Calculations on C7 K2 N10 [#1] with r²SCAN+rVV10 yield a mass density of 2.16 g/cm³, an energy above the convex hull of competing phases of 73 meV/atom and a cohesive energy of the solid of 5.58 eV/atom.

Calculations on CdMnO3 [Pnma] with r²SCAN+U yield a mass density of 6.94 g/cm³ and an energy above the convex hull of competing phases of 83 meV/atom.